Calculations on randomly placed interstitial N atoms in WSi2 (I4/mmm) (3.2 per 100 lattice sites, atoms at rest, averaged over directions) with r2SCAN + Kubo-Greenwood on PBEsol geometries (remark: not checked against measurements; over 15% unsure, as the sampled cells differ; the extrapolation to zero broadening is over 20% unsure; the cells have too few levels near the Fermi level for a sure extrapolation; the host has few or slow carriers, so it may be off severalfold) yield a residual electrical resistivity of 233 μΩ-cm and a residual resistivity per unit defect concentration of 73 μΩ cm per % of sites.
Calculations on a-Ru₄₅Ta₃₀C₂₅ (melt-quenched, atoms at rest) with LDA + Kubo-Greenwood on PBEsol geometries (remark: the same calculation in r2SCAN missed its lab check on glasses; a learned potential made the glass) yield a residual electrical resistivity of 173 μΩ-cm.
Calculations on a-Ta₃₆Al₂₄N₄₀ (melt-quenched, atoms at rest) with r2SCAN + Kubo-Greenwood on PBEsol geometries (remark: this method missed its lab check on glasses; the true value may be far higher, owing to localization; a learned potential made the glass) yield a residual electrical resistivity of 378 μΩ-cm.
Calculations on silicon atoms randomly occupying cobalt lattice sites in cobalt (Co) (P6₃/mmc, hexagonal) (6.2 per 100 lattice sites, begun with parallel moments, atoms at rest, averaged over directions, two spin channels in parallel) with PBEsol + Kubo-Greenwood (remark: not checked against measurements; spin mixing could raise it) yield a residual electrical resistivity of 23.7 μΩ-cm and a residual resistivity per unit defect concentration of 3.8 μΩ cm per % of sites.
With PBEsol + Kubo-Greenwood, we obtain for N atoms randomly occupying interstitial sites in molybdenum (Mo) (Im-3m, cubic) (3.0 per 100 lattice sites, atoms at rest, averaged over directions) (remark: not checked against measurements) a residual electrical resistivity of 19.3 μΩ-cm and a residual resistivity per unit defect concentration of 6.4 μΩ cm per % of sites.
Calculations on randomly placed Al atoms on Rh sites in Rh (Fm-3m) (12.0 per 100 lattice sites, atoms at rest, averaged over directions) with PBEsol + Kubo-Greenwood (remark: not checked against measurements) yield a residual electrical resistivity of 42.1 μΩ-cm and a residual resistivity per unit defect concentration of 3.5 μΩ cm per % of sites.
Calculations on a-Co₈₀Si₂₀ (melt-quenched, begun with parallel moments, atoms at rest, two spin channels in parallel) with r2SCAN + Kubo-Greenwood on PBEsol geometries (remark: the same calculation in PBEsol missed its lab check on glasses; spin mixing could raise it; this functional tends to overestimate metals' moments; a learned potential made the glass) yield a residual electrical resistivity of 105 μΩ-cm.
With LDA + Kubo-Greenwood on PBEsol geometries, we obtain for randomly placed Al vacancies in Al3Lu (Pm-3m) (5.8 per 100 lattice sites, or 8% of the Al sites, atoms at rest, averaged over directions) (remark: not checked against measurements) a residual electrical resistivity of 67.4 μΩ-cm and a residual resistivity per unit defect concentration of 12 μΩ cm per % of sites.
Calculations on aluminum atoms randomly occupying zirconium lattice sites in zirconium trialuminide (Al₃Zr) (I4/mmm, tetragonal) (D023 structure, 5.8 per 100 lattice sites, or 23% of the Zr sites, atoms at rest, averaged over directions) with LDA + Kubo-Greenwood on PBEsol geometries (remark: not checked against measurements) yield a residual electrical resistivity of 105 μΩ-cm and a residual resistivity per unit defect concentration of 18 μΩ cm per % of sites.
Calculations on platinum atoms randomly occupying silicon lattice sites in diplatinum silicide (Pt₂Si) (I4/mmm, tetragonal) (6.1 per 100 lattice sites, or 18% of the Si sites, atoms at rest, averaged over directions) with LDA + Kubo-Greenwood on PBEsol geometries (remark: not checked against measurements; spin-orbit coupling, which is left out, would probably raise it; even the perfect host changes shape in PBEsol, so it may not keep this structure; a cell changed shape, which a film might not allow) yield a residual electrical resistivity of 112 μΩ-cm and a residual resistivity per unit defect concentration of 18 μΩ cm per % of sites.
Calculations on random vacancies on the Zr sublattice of ZrAl (Cmcm, orthorhombic) (6.2 per 100 lattice sites, or 12% of the Zr sites, atoms at rest, averaged over directions) with LDA + Kubo-Greenwood on PBEsol geometries (remark: not checked against measurements; many defects may have changed form on relaxing) yield a residual electrical resistivity of 156 μΩ-cm and a residual resistivity per unit defect concentration of 25 μΩ cm per % of sites.
Calculations on randomly placed N vacancies in TiN (Fm-3m) (5.8 per 100 lattice sites, or 12% of the N sites, atoms at rest, averaged over directions) with r2SCAN + Kubo-Greenwood on PBEsol geometries (remark: not checked against measurements) yield a residual electrical resistivity of 78.1 μΩ-cm and a residual resistivity per unit defect concentration of 14 μΩ cm per % of sites.
Calculations on antisite disorder in PtSi (Pnma) (long-range order parameter 0.50, where 1 is ordered and 0 random, atoms at rest, averaged over directions) with LDA + Kubo-Greenwood on PBEsol geometries (remark: not checked against measurements; the perfect host distorts too; part may come from the host's own distortion; the lattice partly rebuilt itself on relaxing; a cell changed shape, which a film might not allow; not fully relaxed) yield a residual electrical resistivity of 190 μΩ-cm.
Calculations on zirconium atoms randomly occupying silicon lattice sites in zirconium disilicide (ZrSi₂) (Cmcm, orthorhombic) (5.9 per 100 lattice sites, or 9% of the Si sites, atoms at rest, averaged over directions) with LDA + Kubo-Greenwood on PBEsol geometries (remark: not checked against measurements; the lattice partly rebuilt itself on relaxing) yield a residual electrical resistivity of 186 μΩ-cm and a residual resistivity per unit defect concentration of 32 μΩ cm per % of sites.
Calculations on chlorine atoms randomly occupying carbon lattice sites in tantalum carbide (TaC) (Fm-3m, cubic) (12.0 per 100 lattice sites, or 24% of the C sites, atoms at rest, averaged over directions) with LDA + Kubo-Greenwood on PBEsol geometries (remark: not checked against measurements; the lattice partly rebuilt itself on relaxing; a cell changed shape, which a film might not allow; not fully relaxed) yield a residual electrical resistivity of 142 μΩ-cm and a residual resistivity per unit defect concentration of 12 μΩ cm per % of sites.
Calculations on aluminum atoms randomly occupying iridium lattice sites in iridium (Ir) (Fm-3m, cubic) (5.8 per 100 lattice sites, atoms at rest, averaged over directions) with r2SCAN + Kubo-Greenwood on PBEsol geometries (remark: not checked against measurements; spin-orbit coupling, which is left out, would probably raise it) yield a residual electrical resistivity of 23.5 μΩ-cm and a residual resistivity per unit defect concentration of 4.1 μΩ cm per % of sites.
With r2SCAN + Kubo-Greenwood on PBEsol geometries, we obtain for C atoms randomly occupying interstitial sites in nickel monoaluminide (NiAl) (Pm-3m, cubic) (11.8 per 100 lattice sites, begun on the site that a DFT search chose, atoms at rest, averaged over directions) (remark: not checked against measurements; the interstitials may not be on their most stable site; another site could change it twofold or more; many interstitials left their starting site; the lattice partly rebuilt itself on relaxing; a cell changed shape, which a film might not allow; not fully relaxed) a residual electrical resistivity of 139 μΩ-cm and a residual resistivity per unit defect concentration of 12 μΩ cm per % of sites.
With r2SCAN + Kubo-Greenwood on PBEsol geometries, we obtain for a-Ir₈₀B₂₀ (melt-quenched, atoms at rest) (remark: this method missed its lab check on glasses; a learned potential made the glass) a residual electrical resistivity of 107 μΩ-cm.
With PBEsol + Kubo-Greenwood, we obtain for O atoms randomly occupying interstitial sites in tantalum (Ta) (Im-3m, cubic) (3.0 per 100 lattice sites, atoms at rest, averaged over directions) (remark: not checked against measurements) a residual electrical resistivity of 13.7 μΩ-cm and a residual resistivity per unit defect concentration of 4.6 μΩ cm per % of sites.
Calculations on anti-site disordering in tantalum trialuminide (Al₃Ta) (I4/mmm, tetragonal) (D022 structure, long-range order parameter 0.75, where 1 is ordered and 0 random, atoms at rest, averaged over directions) with PBEsol + Kubo-Greenwood (remark: not checked against measurements; the host has few or slow carriers, so it may be off severalfold; spin-orbit coupling, which is left out, would probably raise it) yield a residual electrical resistivity of 210 μΩ-cm.
Calculations on silicon atoms randomly occupying niobium lattice sites in niobium disilicide (NbSi₂) (P6₂22, hexagonal) (5.8 per 100 lattice sites, or 17% of the Nb sites, atoms at rest, averaged over directions) with LDA + Kubo-Greenwood on PBEsol geometries (remark: not checked against measurements; many defects may have changed form on relaxing) yield a residual electrical resistivity of 188 μΩ-cm and a residual resistivity per unit defect concentration of 32 μΩ cm per % of sites.
With PBEsol + Kubo-Greenwood, we obtain for H atoms randomly occupying interstitial sites in copper (Cu) (Fm-3m, cubic) (5.8 per 100 lattice sites, atoms at rest, averaged over directions) (remark: not checked against measurements) a residual electrical resistivity of 6.6 μΩ-cm and a residual resistivity per unit defect concentration of 1.1 μΩ cm per % of sites.
With r2SCAN + Kubo-Greenwood on PBEsol geometries, we obtain for O atoms randomly occupying interstitial sites in nickel disilicide (NiSi₂) (Fm-3m, cubic) (5.8 per 100 lattice sites, atoms at rest, averaged over directions) (remark: not checked against measurements; not fully relaxed) a residual electrical resistivity of 138 μΩ-cm and a residual resistivity per unit defect concentration of 24 μΩ cm per % of sites.
Calculations on O atoms randomly occupying interstitial sites in cobalt disilicide (CoSi₂) (Fm-3m, cubic) (5.8 per 100 lattice sites, atoms at rest, averaged over directions) with PBEsol + Kubo-Greenwood (remark: not checked against measurements; not fully relaxed) yield a residual electrical resistivity of 58.8 μΩ-cm and a residual resistivity per unit defect concentration of 10 μΩ cm per % of sites.
With LDA + Kubo-Greenwood on PBEsol geometries, we obtain for randomly placed S atoms on N sites in Ta2N (P-3m1) (12.1 per 100 lattice sites, or 36% of the N sites, atoms at rest, averaged over directions) (remark: not checked against measurements) a residual electrical resistivity of 68.1 μΩ-cm and a residual resistivity per unit defect concentration of 5.6 μΩ cm per % of sites.
Calculations on random vacancies on the Ca sublattice of calcium monosilicide (CaSi) (Cmcm, orthorhombic) (6.2 per 100 lattice sites, or 12% of the Ca sites, atoms at rest, averaged over directions) with LDA + Kubo-Greenwood on PBEsol geometries (remark: not checked against measurements; the host has few or slow carriers, so it may be off severalfold) yield a residual electrical resistivity of 178 μΩ-cm and a residual resistivity per unit defect concentration of 28 μΩ cm per % of sites.
Calculations on a-Mo₅₄Si₃₆O₁₀ (melt-quenched, atoms at rest) with LDA + Kubo-Greenwood on PBEsol geometries (remark: the same calculation in r2SCAN missed its lab check on glasses; a learned potential made the glass) yield a residual electrical resistivity of 187 μΩ-cm.
Calculations on randomly placed C atoms on N sites in ZrN (Fm-3m) (12.0 per 100 lattice sites, or 24% of the N sites, atoms at rest, averaged over directions) with LDA + Kubo-Greenwood on PBEsol geometries (remark: not checked against measurements) yield a residual electrical resistivity of 6.9 μΩ-cm and a residual resistivity per unit defect concentration of 0.57 μΩ cm per % of sites.
With LDA + Kubo-Greenwood on PBEsol geometries, we obtain for random vacancies on the Al sublattice of scandium trialuminide (Al₃Sc) (Pm-3m, cubic) (5.8 per 100 lattice sites, or 8% of the Al sites, atoms at rest, averaged over directions) (remark: not checked against measurements) a residual electrical resistivity of 69.2 μΩ-cm and a residual resistivity per unit defect concentration of 12 μΩ cm per % of sites.
Calculations on aluminum atoms randomly occupying tungsten lattice sites in tungsten (W) (Im-3m, cubic) (6.0 per 100 lattice sites, atoms at rest, averaged over directions) with LDA + Kubo-Greenwood on PBEsol geometries (remark: not checked against measurements; spin-orbit coupling, which is left out, would probably raise it) yield a residual electrical resistivity of 51.9 μΩ-cm and a residual resistivity per unit defect concentration of 8.7 μΩ cm per % of sites.
With PBEsol + Kubo-Greenwood, we obtain for randomly placed B atoms on Si sites in TiSi2 (Fddd) (2.9 per 100 lattice sites, or 4% of the Si sites, atoms at rest, averaged over directions) (remark: not checked against measurements; over 15% unsure, as the sampled cells differ; the extrapolation to zero broadening is over 20% unsure; may be somewhat high, as the method gives the perfect crystal a resistivity too) a residual electrical resistivity of 8.5 μΩ-cm and a residual resistivity per unit defect concentration of 3.0 μΩ cm per % of sites.
With r2SCAN + Kubo-Greenwood on PBEsol geometries, we obtain for antisite disorder in CuAl (C2/m) (long-range order parameter 0.76, where 1 is ordered and 0 random, atoms at rest, averaged over directions) (remark: not checked against measurements) a residual electrical resistivity of 25.7 μΩ-cm.